Calculated properties

Formula  Symmetry  Case  Theory  Remark  Result
magnesium monoxide (MgO)  -  Mn_Mg, charge +2, 3 unpaired electrons  DFT (PBEsol)  -  on-site force constant of Mn (in any direction) 25.8 eV/Å²
sinoite (disilicon dinitride oxide)  -  Vac_N–Vac_Si center, in its lowest form at each charge  DFT (r2SCAN)  not checked against measurements  relaxation volume (charge +1, Fermi level at the valence band top) -17.3 Å³; relaxation volume (charge +1, Fermi level at the conduction band bottom) -6.7 Å³
LaNiSn2  Cmcm, #63  r2SCAN structure, axes a < c < b  r2SCAN + SOC  -  product ρλ of resistivity and mean free path (constant mean free path, along a) 16.7 ×10⁻¹⁶ Ω m²; product ρλ of resistivity and mean free path (constant mean free path, along b) 24.6 ×10⁻¹⁶ Ω m²; product ρλ of resistivity and mean free path (constant mean free path, along c) 15.7 ×10⁻¹⁶ Ω m²; product ρλ of resistivity and mean free path (constant mean free path, from the conductivity's mean over directions) 18.3 ×10⁻¹⁶ Ω m²
gaseous RuEt(CO)⁻  -  singlet, anion of: carbonyl(ethyl)ruthenium  ωB97X-D3(BJ)  a ground state's spin is unsure  zero-point energy 1.940 eV
the gas-phase reaction [BCl2(NH2)]2 → 2 BCl2(NH2)  -  -  a collision-limit estimate on PBE0-D3(BJ)  not checked against measurements  log10 of an upper bound on the high-pressure rate constant in s⁻¹ (200 °C) 12.0
gas-phase dissociation ZnMe(StBu) → ZnMe + StBu  -  -  r2SCAN-D4//ωB97X-D3(BJ)  not checked against measurements  bond dissociation energy at 0 K 3.41 eV
gas-phase reaction PH2(NiPr2) → PH2 + NiPr2  -  -  PBE0-D3(BJ)  -  P-N distance to the leaving ligand in the reactant 1.684 Å; total Wiberg-Mayer bond order to the leaving ligand 0.98; relaxed force constant of the bond that breaks 439 N/m; Bader charge on the leaving ligand in the reactant -0.69 e; electronic dissociation energy to unrelaxed fragments 295 kJ/mol
baddeleyite (zirconium oxide)  -  Cu_Zr, charge +2, spin 3/2, about C1 symmetry, nucleus: Cu with 4 O at 1.80 to 1.84 Å, part of the defect, 1.84 Å from the atom with the most spin  r2SCAN on HSE06 geometries  not checked against measurements; a lower, rearranged state exists; the ground state is unsure  quadrupole coupling eQVzz/h of ⁶³Cu 75.1 MHz
bare ruthenium(0001)  -  bis(ethylcyclopentadienyl)ruthenium adsorbed on a full inhibitor layer of methanesulfonic acid (bound by MeSO3H → CH3SO3* + ½ H2; 5.7 per nm²), less one molecule per cell,, 1.57 nm² cell, gas at 10 Pa  transition-state theory on r2SCAN+rVV10  not checked against measurements; with estimated vibrations  log10 of the equilibrium fractional coverage by the intact molecule, ignoring reactions (250 °C) -6.9
a-In–Ga–Zn–O with cation ratio In:Ga:Zn = 5:1:3  -  O atom (bonded to 1 In, 2 Ga and 1 Zn; 2.84 Å from the defect) at an O vacancy holding one H (charge -1; as H on metal; the missing O was bonded to 1 Ga and 2 Zn; nearest metals Zn at 2.0 Å, Zn at 2.0 Å, Ga at 2.1 Å, In at 2.6 Å and Ga at 3.3 Å)  HSE06 on r2SCAN geometries  such values missed their lab check; a learned potential made the glass; metals trap two of the electrons, and in HSE06 such forms are almost never as stable as charge +1  quadrupole coupling C_Q of ¹⁷O 3.32 MHz
amorphous SiOCN with 11% H (modelled as Si40O40N18C10H14)  -  reaction Si-N + H2 → Si-H + H-N of one molecule with one Si-N bond, mean over 3 typical bonds  PBE0-D3(BJ) on r2SCAN+rVV10 geometries  barely checked against measurements; the glass is a bond-switching model; probably about 0.2 eV too low, to judge by coupled cluster on molecules; at some sites the attacked bond doesn't fully break; at some sites a higher saddle may lie on the way  transition-state energy (relative to the free gas and the empty glass) 2.51 eV; activation barrier (from the molecule's lowest state beside the bond) 1.69 eV
InGaZnO4 (R3m) with W on 11.1% of the In sites (1.4×10²¹ cm⁻³)  -  crystal with Ga and Zn in separate layers, periodic array of neutral dopants, at the undoped r2SCAN lattice, site symmetry m, no spin-orbit coupling  DFT (r2SCAN)  not checked against measurements; its carriers are neither clearly free nor bound  dopant scattering potential for electrons (rms matrix element times cell volume, between states 0.73 Å⁻¹ apart and 1.51 eV from the band edge) 37 eV Å³